compound & system & method & remark & C_Q(¹⁷O) [MHz] \\
\hline
amorphous InGaZnO₄ with a low mass density of 5.24 g cm⁻³ & O atom (bonded to 3 In and 1 Zn; 3.34 Å from the defect) at interstitial H (charge +1; as a hydroxyl; nearest metals Zn at 2.4 Å, In at 2.5 Å, In at 2.7 Å, In at 2.7 Å and Zn at 3.6 Å) & HSE06 on r²SCAN geometries & such values missed their lab check; a learned potential made the glass & -3.69 \\